PBE+U predicts that AgPdCrF6 (space group P-31c, no. 163) has a maximum local spin moment of 2.880 μB. PBE+U predicts that Li4FeF7 (space group F-43m, no. 216) has a maximum local spin moment of 4.450 μB.